According to PBE, Ba2 Cs1 N2 O8 Ta1 W2 (P4/mmm) has a volume of 16 A^3/atom.